compound; space group; system; method; remark; result
Hf6GaSb2; P-62m; Bi_Sb, 1 in 6; r²SCAN+rVV10; -; density of states within about 0.4 eV of the Fermi level 0.347 states/eV per atom
CuZnAs; Cmc21; -; HSE06; -; density of states within about 0.4 eV of the Fermi level 0.030 states/eV per atom
HfTi4NbN6; Pm; neutral B interstitial, 24-atom cell; r2SCAN; -; density of states within about 0.4 eV of the Fermi level 0.387 states/eV per atom
Y6NiIn2; P-62m; -; BLYP; -; density of states within about 0.4 eV of the Fermi level 1.352 states/eV per atom
Pd4Pt4Zn3; Cm; -; MS-B86bl; -; density of states within about 0.4 eV of the Fermi level 0.801 states/eV per atom
TiV2Mo; F-43m; -; r2SCAN; -; density of states within about 0.4 eV of the Fermi level 1.592 states/eV per atom
A15 Nb3Pt; -; Y_Pt, 1 in 8; HSE06; -; density of states within about 0.4 eV of the Fermi level 0.760 states/eV per atom
Ca2Pt2In; C2/c; -; r²SCAN+SOC; -; density of states within about 0.4 eV of the Fermi level 0.360 states/eV per atom
quadruple perovskite CaCu3Mn4O12; Im-3; Sb substituting for Mn, 1 in 8; PBEsol; doubtful: the moment doesn't fit the electron count, so bands are partly filled on this k-mesh; "density of states within about 0.4 eV of the Fermi level 0.222 states/eV per atom; spin polarisation near the Fermi level 31.22 %; net spin moment of the cell 15.73 μB; largest spin moment on one atom 2.400 μB"
LaRh4Ge2; P4_2/mnm; -; r²SCAN+SOC; -; density of states within about 0.4 eV of the Fermi level 0.652 states/eV per atom
Ca2TiPt3Si4; P-4m2; -; HSE06; -; density of states within about 0.4 eV of the Fermi level 0.374 states/eV per atom
V4Rh4Co; I4/mmm; -; HSE06; -; density of states within about 0.4 eV of the Fermi level 0.659 states/eV per atom
Hf2Nb2TiC5; R3m; neutral Hf vacancy (site 1 of 2), 40-atom cell; HISS; -; density of states within about 0.4 eV of the Fermi level 0.172 states/eV per atom
Ba2ZnAl7; P-4m2; neutral Ba vacancy, 40-atom cell; r²SCAN+SOC; -; density of states within about 0.4 eV of the Fermi level 0.334 states/eV per atom
Ti3Hf2C2N3; Imm2; neutral Vac_C (next to 2 Hf and 4 Ti), 50-atom cell; HSE12; -; density of states within about 0.4 eV of the Fermi level 0.245 states/eV per atom
Ta; Im-3m; -; HSE12; -; density of states within about 0.4 eV of the Fermi level 0.988 states/eV per atom